First-principles data

Zr diffusion along the Mo(110)/Ti-terminated TiN(111) coincidence interface (matched at 14:13 surface cells, rotated by 0.8°, TiN strained by 0.2% and -2.7%) was studied in DFT-PBEsol (remark: the same calculation in r2SCAN missed its lab check; an idealized interface), where its Zr_Mo–V_Mo pair migration barrier along [-111] equals 1.78 eV and its Zr_Mo–V_Mo pair migration barrier along [1-12] equals 1.78 eV.